r2SCAN+rVV10 predicts that K2La2Ti3O10 [I4/mmm] has a bulk modulus of 124 GPa.
r2SCAN+U gives LiNi₃O₆ [R3] a density of 5.33 g/cm³, an energy above competing phases of 109 meV/atom and a states at Fermi level of 0.26 per eV per atom.
DFT-PBEsol gives Ra₂SrWO₆ [I4/m] an energy of formation of -2.77 eV/atom.
DFT-r2SCAN gives RbBeH₃ [Pm3̄m] a net moment of 0.00 μB/atom.
DFT-r2SCAN predicts that Y₂ScP₃ [P3̄m1] has a volume of 21.5 Å³/atom.
DFT-r2SCAN predicts that BiCr2Te4 [P2/m] has a largest atomic moment of 3.71 μB, a magnetisation of 0.39 T, a size of the spin polarisation at Fermi level of 100 % and a lead of parallel spins over the best other order of 90 meV per magnetic atom.
DFT-PBEsol predicts that Mg₁₂ZrAl₁₆ [I4̄3m] has an energy of formation of -0.01 eV/atom.
r2SCAN+rVV10 gives Ra₃AsBr₃ [Pm3̄m] a volume of 44.4 Å³/atom.